Calculated properties

the gas-phase ligand-exchange TS for BBr3 + SiCl(CH3)3 → BBr2Cl + SiBr(CH3)3 (along the singlet reaction coordinate) was studied in ωB97X-D3(BJ), where its imaginary-mode wavenumber (magnitude) equals 166 cm⁻¹ and its Hirshfeld fragment charge (first reactant) equals -0.25 e. Within ωB97X-D3(BJ), the gas-phase transition state leading from CoCl2 and CH4 to the oxidative-addition product CoH(CH3)Cl2 (via the spin-doublet route) is found to have an imaginary-mode wavenumber (magnitude) of 1191 cm⁻¹, a Hirshfeld fragment charge (first reactant) of -0.14 e and a net spin population (α − β) on the first reactant moiety of 1.24. Within ωB97X-D3(BJ), the transition state of the gas-phase abstraction Co(Me-amd)2 + CH3 → Co(CH3NC(CH2)NCH3)(Me-amd) + CH4 (quintet path; Me-amd: N,N'-dimethylacetamidinate) is found to have an imaginary-mode wavenumber (magnitude) of 1740 cm⁻¹, a Hirshfeld fragment charge (first reactant) of -0.02 e and a net spin population (α − β) on the first reactant moiety of 3.48. Within ωB97X-D3(BJ), the transition state of the gas-phase ligand exchange Ni(CH2CHCH2)Cp + SiCl4 → NiCpCl + SiCl3CH2CHCH2 (reaction path with spin multiplicity 3) is found to have an imaginary-mode wavenumber (magnitude) of 226 cm⁻¹, a Hirshfeld fragment charge (first reactant) of 0.00 e and a net spin population (α − β) on the first reactant moiety of 1.90. Within B3LYP-D4/C-PCM, the first saddle point along the reaction coordinate for Ga–As cleavage by OH⁻ in water (GaAs modeled as a Ga(OH)2(H2O)-AsH2 cluster) (no further explicit waters, etchant at 1 mol/L, hydrolysis; at this point: Ga-O forms and Ga-As breaks) is found to have an abs(ν_imag) of 102 cm⁻¹. the transition state of the gas-phase reaction RuCp2 + Si(NH2)(OSiH3)3 → Ru(NH2)Cp + Si(OSiH3)3(cyclo[CHCHCHCHCH]) (singlet path, step 2 of 2; second reactant: a molecular model of an amino group on oxide; surface modeled: silicon oxynitride) was studied in ωB97X-D3(BJ) (remark: another of the model's groups binds in the highest saddle, which may lie too low), where its imaginary-mode wavenumber (magnitude) equals 66 cm⁻¹, its bond length d_Ru–O of the additional bond between the two reacting species equals 2.28 Å, its Mayer bond order of the additional Ru–O bond between the two reactants equals 0.21 and its Hirshfeld fragment charge (first reactant) equals 0.26 e. the transition state for the gas-phase protolysis reaction Si(CH3)2(OH)2 + H2O → Si(CH3)(OH)3 + CH4 (along the singlet reaction coordinate) was studied in ωB97X-D3(BJ), where its imaginary-mode wavenumber (magnitude) equals 1280 cm⁻¹, its bond length d_Si–H of the additional bond between the two reacting species equals 1.82 Å, its Mayer bond order of the additional Si–H bond between the two reactants equals 0.14 and its Hirshfeld fragment charge (first reactant) equals 0.00 e. the transition state of the gas-phase ligand exchange Co(tmeda)Cl2 + SiH(CH3)3 → CoH(tmeda)Cl + SiCl(CH3)3 (quartet path; tmeda: tetramethylethylenediamine) was studied in ωB97X-D3(BJ), where its imaginary-mode wavenumber (magnitude) equals 76 cm⁻¹, its bond length d_Co–Si of the additional bond between the two reacting species equals 2.92 Å, its Mayer bond order of the additional Co–Si bond between the two reactants equals 0.19, its Hirshfeld fragment charge (first reactant) equals 0.10 e and its net spin population (α − β) on the first reactant moiety equals 2.90. Within ωB97X-D3(BJ), the transition state of the gas-phase protolysis SiCl2(NH2)2 + NH3 → SiCl(NH2)3 + HCl (singlet path) is found to have an imaginary-mode wavenumber (magnitude) of 521 cm⁻¹ and a Hirshfeld fragment charge (first reactant) of -0.21 e. the second transition state in the aqueous cleavage of the Si-O bond of Si(OH)3-OH by HF with H3PO4 (3 further explicit waters, etchant at 1 mol/L, its parts already together, associative path; at this point: H transfer) was studied in B3LYP-D4/C-PCM, where its abs(ν_imag) equals 514 cm⁻¹. Within ωB97X-D3(BJ), the transition state of the gas-phase abstraction W((CH3)3CN)2(N(CH3)2)2 + CH3 → W(CH3C(CH2)(CH3)N)((CH3)3CN)(N(CH3)2)2 + CH4 (doublet path) is found to have an imaginary-mode wavenumber (magnitude) of 1860 cm⁻¹, a Hirshfeld fragment charge (first reactant) of 0.03 e and a net spin population (α − β) on the first reactant moiety of 0.52. the gas-phase ligand-exchange TS for W(CH3)3Cl3 + Al(CH3)3 → W(CH3)4Cl2 + Al(CH3)2Cl (along the singlet reaction coordinate) was studied in ωB97X-D3(BJ), where its imaginary-mode wavenumber (magnitude) equals 65 cm⁻¹ and its Hirshfeld fragment charge (first reactant) equals 0.28 e. the transition state of the gas-phase protolysis Al(CH3CH(CH3)O)(CH3)2 + HBr → Al(CH3CH(CH3)O)(CH3)Br + CH4 (along the singlet reaction coordinate) was studied in ωB97X-D3(BJ), where its imaginary-mode wavenumber (magnitude) equals 589 cm⁻¹ and its Hirshfeld fragment charge (first reactant) equals -0.05 e. the transition state of the gas-phase reaction RuCp2 + Si(OCH3)(OSiH3)3 → Ru(CH3O)Cp + Si(OSiH3)3(cyclo[CHCHCHCHCH]) (singlet path, step 1 of 2; second reactant: a molecular model of a methoxy group; surface modeled: silica) was studied in ωB97X-D3(BJ) (remark: another of the model's groups binds in the highest saddle, which may lie too low), where its imaginary-mode wavenumber (magnitude) equals 88 cm⁻¹ and its Hirshfeld fragment charge (first reactant) equals 0.26 e. the second transition state in the aqueous cleavage of the Ga-O bond of Ga(OH)2(H2O)-OZn(OH)(H2O)2 (a cluster model of an oxide of In, Ga, Zn or Sn, such as IGZO or ITO) by H2O2 (keeping its O-O bond) (3 further explicit waters, etchant at 1 mol/L, a path on which the metal first binds the new group; at this point: Ga-O breaks) was studied in B3LYP-D4/C-PCM, where its abs(ν_imag) equals 83 cm⁻¹. Within B3LYP-D4/C-PCM, the fifth transition state in the aqueous cleavage of the Si-N bond of Si(NH2)3-N(CH3)SiH3 (a cluster model of SiCN) by HF with H3O⁺ (3 further explicit waters, etchant at 1 mol/L, its parts already together, associative path; at this point: H transfer) is found to have an abs(ν_imag) of 712 cm⁻¹. the gas-phase ligand-exchange TS for HfI4 + TiCl4 → HfClI3 + TiCl3I (step 1 of 2 on the singlet surface) was studied in ωB97X-D3(BJ), where its imaginary-mode wavenumber (magnitude) equals 26 cm⁻¹ and its Hirshfeld fragment charge (first reactant) equals -0.02 e. the transition state of the gas-phase ligand exchange Rh(C2H4)2(acac) + SiH3N(CH3)2 → Rh(N(CH3)2)(C2H4)2 + SiH3OC(CH3)(CHC(CH3)(O)) (singlet path, step 1 of 2; acac: acetylacetonate) was studied in ωB97X-D3(BJ), where its imaginary-mode wavenumber (magnitude) equals 112 cm⁻¹ and its Hirshfeld fragment charge (first reactant) equals 0.14 e. Within ωB97X-D3(BJ), the transition state of the gas-phase oxygen transfer Co(CH2CHCH2)(CO)2 + N2O → CoO(CH2CHCH2)(CO)2 + N2 (triplet path) is found to have an imaginary-mode wavenumber (magnitude) of 681 cm⁻¹, a Hirshfeld fragment charge (first reactant) of 0.42 e and a net spin population (α − β) on the first reactant moiety of 0.99. the transition state of the gas-phase ligand exchange Co(acac)2 + BCl3 → Co(acac)Cl + BCl2OC(CH3)(CHC(CH3)(O)) (quartet path, step 1 of 2; acac: acetylacetonate) was studied in ωB97X-D3(BJ), where its imaginary-mode wavenumber (magnitude) equals 33 cm⁻¹, its Hirshfeld fragment charge (first reactant) equals 0.01 e and its net spin population (α − β) on the first reactant moiety equals 2.99. the transition state of the gas-phase protolysis Rh(NH2)2Cl + NH3 → Rh(NH2)3 + HCl (singlet path) was studied in ωB97X-D3(BJ), where its imaginary-mode wavenumber (magnitude) equals 104 cm⁻¹ and its Hirshfeld fragment charge (first reactant) equals -0.14 e. Within ωB97X-D3(BJ), the transition state of the gas-phase ligand exchange SiBr2(CH3)2 + Al(CH3)3 → SiBr(CH3)3 + Al(CH3)2Br (singlet path) is found to have an imaginary-mode wavenumber (magnitude) of 122 cm⁻¹, a bond length d_Si–Al of the additional bond between the two reacting species of 2.92 Å, a Mayer bond order of the additional Si–Al bond between the two reactants of 0.12 and a Hirshfeld fragment charge (first reactant) of -0.05 e. the first transition state in the aqueous cleavage of the Zn-O bond of Zn(OH)(H2O)2-OSn(OH)3 (a cluster model of an oxide of In, Ga, Zn or Sn, such as IGZO or ITO) by HF (3 further explicit waters, etchant at 1 mol/L, a path on which the metal first binds the new group; at this point: Zn-F forms) was studied in B3LYP-D4/C-PCM, where its abs(ν_imag) equals 108 cm⁻¹. Within ωB97X-D3(BJ), the transition state of the gas-phase silylation RhCl(PF3)2 + SiHCl3 → Rh(SiCl3)(PF3)2 + HCl (singlet path, step 2 of 2) is found to have an imaginary-mode wavenumber (magnitude) of 629 cm⁻¹, a bond length d_Rh–H of the additional bond between the two reacting species of 1.61 Å, a Mayer bond order of the additional Rh–H bond between the two reactants of 0.57 and a Hirshfeld fragment charge (first reactant) of 0.15 e.